Simulation summary

| Crystal | System | Method | Remark | Largest F-induced displacement of a host atom (all F atoms in the cell combined) [Å] | Energy needed to deform the host lattice to accommodate all F atoms in the cell [eV] |
|---|---|---|---|---|---|
| interstitial F atom beneath the tetragonal WSi2(112) surface with Si termination | the most weakly bound atom of an adsorbed layer of 9.7 F atoms/nm² (8 per cell), with the others left on the surface, most stable site up to 2.15 Å deep | rev-vdW-DF2 | a host atom moved far off its site; metastable, as a structure with a displaced host atom lies lower | 1.28 | 4.21 |